Calculated properties

Compound	Symmetry	System	Theory	Calculated band gap [eV]
tetragonal Ba2RuIrGe2	P-4m2	-	r2SCAN+rVV10	0.00
trigonal SrIr2P2	P3221	-	r²SCAN	0.38
Ni0.5Mg1.5V2O7	P21/c	disordered solid solution	HSE06	4.26
B0.933Ru0.067As	F-43m	disordered solid solution	HSE06	0.79